DFT results

- amorphous HfO2 with 6.7 OH per nm², reaction acetone → acetone* (bound by its C and its O), 1.19 nm² cell, gas at 10 Pa: transition-state theory on HSE06-D3(BJ)//r2SCAN+rVV10 (remark: r2SCAN+rVV10 missed its lab check on sticking probabilities; one patch of a glass that a learned potential made; the product can fall back, so it assumes a further step that takes 1 s; with estimated vibrations) log10 of the site-normalized net reaction rate in s⁻¹ at 150 °C, with competing channels neglected -8.8, log10 of the site-normalized net reaction rate in s⁻¹ at 250 °C, with competing channels neglected -10.1, log10 of the site-normalized net reaction rate in s⁻¹ at 350 °C, with competing channels neglected -10.9, log10 of the site-normalized net reaction rate in s⁻¹ at 450 °C, with competing channels neglected -11.5
- clean TiN(100) surface, reaction Mn(iPr-amd)2 → Mn(iPr-amd)* + iPr-amd* (Mn(iPr-amd)2 = bis(N,N'-diisopropylacetamidinato)manganese) at a full inhibitor layer of aniline (bound by aniline → C6H6N* + ½ H2; 4.5 per nm²), 1.78 nm² supercell, gas pressure 10 Pa: transition-state theory on r2SCAN+rVV10 (remark: not checked against measurements; a structure isn't fully relaxed; a surface atom is drawn up, over an unknown barrier; from a constrained structure, not a true saddle; with estimated vibrations) log10 A (s⁻¹), reaction from the adsorbed state, 250 °C 12.1, common logarithm of the forward reaction rate coefficient (per second, from the adsorbed state) at 250 °C -59.8
- bare W(110), reaction ZrCp(NMe2)3 → C11H22N3Zr* + H* (by C-H scission; ZrCp(NMe2)3 = (cyclopentadienyl)tris(dimethylamido)zirconium) at a full inhibitor layer of aniline (bound by aniline → C6H6N* + ½ H2; 2.7 per nm²), less one molecule per cell,, 1.48 nm² cell: rev-vdW-DF2//r2SCAN+rVV10 (remark: not checked against measurements) E<sub>TS</sub> relative to the separated reactants -0.67 eV, E<sub>TS</sub> − E<sub>IS</sub>, with the adsorbed state as initial state (IS) 0.77 eV, shift of the transition-state energy by the inhibitor, inhibited less uninhibited surface, each at its best site 2.29 eV, reaction energy to the adsorbed products, relative to the separated reactants -1.56 eV
- bare Cu(111), reaction C6H5S* + H2O → PhSH + OH* at a full inhibitor layer of benzenethiol (bound by PhSH → C6H5S* + ½ H2; 5.4 per nm²), 1.48 nm² cell, gas at 10 Pa: transition-state theory on rev-vdW-DF2//r2SCAN+rVV10 (remark: r2SCAN+rVV10 missed its lab check on layers' densities and losses) log10(k_−1/s⁻¹) for the reverse step at 250 °C 11.5, log10 of the reaction probability at 250 °C -9.9